Computed values

With DFT (r2SCAN), we obtain for a sheet of TiTe2 a workfunction of 4.96 eV. With DFT-PBEsol, we obtain for a free-standing 2D crystal of Se4SnTa (+1.2% biaxial strain in its plane) a workfunction of 5.35 eV. Calculations on a free-standing 2D crystal of SSeTi with r2SCAN+rVV10 yield a workfunction of 5.60 eV. Calculations on a free-standing 2D crystal of HfS2Se2Sn (-3% uniaxial strain in its plane, at right angles to a shortest lattice vector) with DFT-PBE (remark: doubtful) yield a workfunction of 5.84 eV.